Computed values

crystal  case  functional  remark  Ru 3d5/2 core-level shift with respect to the substrate line [eV]
clean (110)-oriented RuAl surface  surface Ru atom (bonded to 6 Al and 4 Ru, and to F and B of the adsorbate; 0.1 Å above the adsorbate-free surface's top heavy atom; one of 2 alike) beside intact adsorbed BF3, θ = 1.00 nm⁻²  PBEsol ΔSCF on r²SCAN+rVV10 geometries  its lab check passed, but had no case like this  0.03